First-principles data

With HSE06, we obtain for the Li_Ga-Fe_Ga associate in beta-gallia (charge 0, spin 5/2, on the Ga site with 4 O at a mean 1.84 Å and the Ga site with 6 O at a mean 2.00 Å, about C1 symmetry, nucleus: O with 1 Li at 2.00 Å and 2 Ga at 2.01 to 2.02 Å, 4.3 Å from the atom with the most spin) a net p spin on the atom (in its PAW sphere) of 0.724 electrons. Calculations on atomic sulfur adsorbed on the aluminum-terminated (110) surface of Al3Ta (1.4 × 10¹⁴ S atoms/cm², lowest-energy position) with rev-vdW-DF2 yield a height of S above the clean surface's top atoms of 1.31 Å, a distance from S to the nearest Al of 2.25 Å and a Bader charge of S of -1.41 e.